When a shorted capacitor of polar (Pca21) Hf0.5Zr0.5O2 (001) between O-ended RuO2(100) electrodes (8 cation planes thick, ordered alloy, rutile RuO2 strained to fit the film, abrupt single-domain model, polarization counted from cubic fluorite, with 1/2 H added for each outermost cation at its top interface, polarized away from the top interface) is calculated with r²SCAN+rVV10 (remark: not checked against measurements; an energy is sensitive to spin; the reference film became distorted at an interface; includes any change in the interface's reconstruction), the interface hydrogenation energy with respect to the stoichiometric interface and H2 at 0 K, with no corrections applied is -1.39 eV per H added.